{"compound": "LaBS₃(100) surface", "space_group": "No. 11", "system": "20.1-Å-thick slab", "method": "HISS", "ionization potential [eV]": 6.50}
{"compound": "CaSn2S3", "space_group": "I4/mmm", "system": "(110) surface, 8.6 Å film", "method": "r²SCAN", "ionization potential [eV]": 3.95}
{"compound": "Ba4SSe3", "space_group": "R-3m", "system": "(11-20) surface, 11.5 Å film", "method": "GGA-PBEsol", "ionization potential [eV]": 3.79}
{"compound": "CsO(110) surface", "space_group": "No. 64", "system": "8.0-Å-thick slab", "method": "HSE12s", "ionization potential [eV]": 2.76}
{"compound": "AgIn₂PSe₂(100) surface", "space_group": "No. 119", "system": "8.4-Å-thick slab", "method": "MS1", "ionization potential [eV]": 4.53}
{"compound": "W₃MoS₄Te₄", "system": "I_S defect (site 2 of 2) in a sheet, sublattice concentration 1/12", "method": "HSE", "remark": "doubtful", "ionization potential [eV]": 4.22}
{"compound": "MgPb₄S₂Se₃(11-20) surface", "space_group": "No. 160", "system": "8.3-Å-thick slab", "method": "TASK", "remark": "doubtful: the cells may differ in a second way, such as a distortion that only some of them made, so their differences needn't come from the stated change", "ionization potential [eV]": 4.93}
{"compound": "RbNaSe", "space_group": "P4/nmm", "system": "(100) surface, 12.0 Å film", "method": "PBEsol+D3(BJ)", "ionization potential [eV]": 3.79}
{"compound": "BaGaSnH(11-20) surface", "space_group": "No. 156", "system": "11.3-Å-thick slab", "method": "GGA-PBEsol", "ionization potential [eV]": 3.79}
{"compound": "SrHI", "space_group": "No. 129", "system": "two-dimensional (2D) nanosheet, 1 layer thick", "method": "r²SCAN+D3(BJ)", "ionization potential [eV]": 6.80}
{"compound": "M-type GdTaO4", "space_group": "C2/c", "system": "(010) surface, 16.5 Å film", "method": "HSE12", "ionization potential [eV]": 8.40}
{"compound": "CaBi₂F₈", "system": "(100)-cut slab, thickness: approx. 8 Å, indexing: ordered cell, substitution: H for outermost F", "method": "r²SCAN", "ionization potential [eV]": 6.10}
{"compound": "MgZn2O3", "space_group": "Pmn21", "system": "(010) surface, 9.6 Å film", "method": "r²SCAN", "ionization potential [eV]": 5.19}
{"compound": "Pb₃Zn₂S₅(010) surface", "space_group": "No. 12", "system": "6.1-Å-thick slab", "method": "GGA-PBEsol", "ionization potential [eV]": 4.98}
{"compound": "Na₂CdTiO₄(100) surface", "space_group": "No. 82", "system": "10.2-Å-thick slab", "method": "r²SCAN+D3(BJ)-ATM", "ionization potential [eV]": 6.21}
{"compound": "Hg4ZnS5", "space_group": "I-4m2", "system": "(100) surface, 6.1 Å film", "method": "GGA-PBEsol", "ionization potential [eV]": 5.51}
{"compound": "SiSe", "space_group": "Cmc21", "system": "sheet, 2 layers", "method": "rVV10", "ionization potential [eV]": 4.85}
{"compound": "KIrS₂(11-20) surface", "space_group": "No. 160", "system": "9.2-Å-thick slab", "method": "HSE", "ionization potential [eV]": 3.90}
{"compound": "Hf₂VS₃Se₃", "space_group": "No. 8", "system": "two-dimensional (2D) nanosheet, 2-layer-thick film", "method": "HSE06+D3(BJ)", "remark": "doubtful", "ionization potential [eV]": 6.06}
{"compound": "In₂Te₃", "space_group": "No. 12", "system": "two-dimensional (2D) nanosheet, 2-layer-thick film", "method": "DFT-LDA", "ionization potential [eV]": 5.04}
{"compound": "CaMgSi2P4", "space_group": "I-4", "system": "(100) surface, 9.5 Å film", "method": "optB88-vdW", "ionization potential [eV]": 5.57}
{"compound": "InBN₂(110) surface", "space_group": "No. 122", "system": "9.5-Å-thick slab", "method": "HSE", "ionization potential [eV]": 5.53}
{"compound": "AlPSiS", "system": "two-dimensional (2D) nanosheet", "method": "r²SCAN", "remark": "doubtful", "ionization potential [eV]": 6.48}
{"compound": "TlCdSb", "system": "(010)-cut slab, ~10 Å thick", "method": "GGA-PBEsol", "ionization potential [eV]": 4.09}